1. CuAu-ordered Ga₂PAs [No. 115]: DFT (PBEsol) min. optical phonon freq. at Γ (imag. as negative) 85.30 cm⁻¹
2. B₄P₃Bi [No. 121]: PET-OMAD-S (machine-learned potential) min. optical phonon freq. at Γ (imag. as negative) 169.1 cm⁻¹
3. Sn₅S₃Se₂ [No. 71]: DFT (PBEsol) min. optical phonon freq. at Γ (imag. as negative) -33.38 cm⁻¹
4. ZrRuCoAl [No. 216]: r2SCAN meta-GGA min. optical phonon freq. at Γ (imag. as negative) 224.6 cm⁻¹
5. Sc₆IrCo [No. 139]: PET-OMat-S (machine-learned potential) min. optical phonon freq. at Γ (imag. as negative) 113.6 cm⁻¹
6. Al₂LaSi₂ [No. 123]: PET-OMAD-S (machine-learned potential) min. optical phonon freq. at Γ (imag. as negative) 120.4 cm⁻¹
7. Ca₄NiSe₅ [No. 166]: MACE-MPA-0 (machine-learned potential) min. optical phonon freq. at Γ (imag. as negative) 52.48 cm⁻¹
8. Ga4PAsSb2 [Amm2]: DFT (PBEsol) min. optical phonon freq. at Γ (imag. as negative) 42.90 cm⁻¹, optical reflectance for 589 nm light 41.18 %, refractive index at 589 nm 4.204, Im(ñ) at 589 nm 1.228, refractive index at 193 nm 0.897, Im(ñ) at 193 nm 2.474
9. ZnSc₂GeO₆ [No. 123]: MACE-MPA-0 (machine-learned potential) min. optical phonon freq. at Γ (imag. as negative) -291.9 cm⁻¹
10. tetragonal BaTiO₃: DFT (PBEsol) min. optical phonon freq. at Γ (imag. as negative) -105.9 cm⁻¹, average electronic part of the relative permittivity 6.285, long-wavelength refractive index n_∞ averaged over polarisation directions 2.507, birefringence n_∥ − n_⊥ relative to the optic axis -0.135; vs lab value: electronic permittivity 5.8 (square of refractive index), refractive index 2.4 (average), size of the birefringence 0.055 (tetragonal, single crystal, at 589 nm, 298 K)
11. Ni₂Ga₂Se₅ [No. 164]: DFT-LDA min. optical phonon freq. at Γ (imag. as negative) 30.67 cm⁻¹
12. MoNiAg2Al6 [Amm2]: PET-OMat-S (machine-learned potential) min. optical phonon freq. at Γ (imag. as negative) -43.47 cm⁻¹
13. C18H10F2N2O4 [P21/c]: rVV10 min. optical phonon freq. at Γ (imag. as negative) 29.64 cm⁻¹
14. RhAgPtNiAl4 [Pmmm]: PET-OMat-S (machine-learned potential) min. optical phonon freq. at Γ (imag. as negative) 43.20 cm⁻¹
15. TaRhCoCu [F-43m]: HSE06 hybrid DFT min. optical phonon freq. at Γ (imag. as negative) 169.9 cm⁻¹
16. VCo4Ga3 [P4/mmm]: PET-OMat-S (machine-learned potential) min. optical phonon freq. at Γ (imag. as negative) 92.70 cm⁻¹
17. BaSrZr₃O₈ [No. 8]: DFT (PBEsol) min. optical phonon freq. at Γ (imag. as negative) 98.62 cm⁻¹, average electronic part of the relative permittivity 4.021, long-wavelength refractive index n_∞ averaged over polarisation directions 2.005
18. Be₂SnGeAs₄ [No. 82]: MACE-MPA-0 (machine-learned potential) min. optical phonon freq. at Γ (imag. as negative) 85.93 cm⁻¹
19. ZrAgGe2 [P4/nmm]: DFT (PBEsol) min. optical phonon freq. at Γ (imag. as negative) 81.21 cm⁻¹
20. Mg₃RuPd₂Si₃ [No. 189]: PET-OMAD-S (machine-learned potential) min. optical phonon freq. at Γ (imag. as negative) 103.5 cm⁻¹
21. TaVW₆ [No. 65]: PET-OMat-S (machine-learned potential) min. optical phonon freq. at Γ (imag. as negative) 133.9 cm⁻¹
22. Ti4Pt5Pd [P4/mmm]: PET-MAD-S 1.6 (machine-learned potential) min. optical phonon freq. at Γ (imag. as negative) 39.63 cm⁻¹
23. Nb₂Ni [No. 129]: DFT (PBEsol) min. optical phonon freq. at Γ (imag. as negative) 86.24 cm⁻¹
24. Ni₆Al₅Ge [No. 65]: PET-OMat-S (machine-learned potential) min. optical phonon freq. at Γ (imag. as negative) 86.02 cm⁻¹
25. LiHfIrGe [No. 216]: r2SCAN meta-GGA min. optical phonon freq. at Γ (imag. as negative) 160.8 cm⁻¹
26. YGaBr6 [Fm-3m]: SevenNet-0 (machine-learned potential) min. optical phonon freq. at Γ (imag. as negative) -26.16 cm⁻¹
27. InY₂Pd₃ [No. 123]: PET-OMat-S (machine-learned potential) min. optical phonon freq. at Γ (imag. as negative) 61.00 cm⁻¹
28. C8H28F6N2O4V2 [P-1], at 2 GPa: PET-OMat-S+D3(BJ) (machine-learned potential) min. optical phonon freq. at Γ (imag. as negative) 50.16 cm⁻¹
29. Pd₈Zn₂P [No. 12]: PET-OMat-S (machine-learned potential) min. optical phonon freq. at Γ (imag. as negative) -67.27 cm⁻¹
30. MgCd3Zn2Se6 [P3m1]: r2SCAN meta-GGA min. optical phonon freq. at Γ (imag. as negative) 23.88 cm⁻¹
31. C₁₈H₁₄O₂S₂ [No. 2], pressure: 2 GPa: rVV10 min. optical phonon freq. at Γ (imag. as negative) 64.98 cm⁻¹
32. Y₃MnAl₃Ga₂ [No. 189]: MACE-MPA-0 (machine-learned potential) min. optical phonon freq. at Γ (imag. as negative) 106.3 cm⁻¹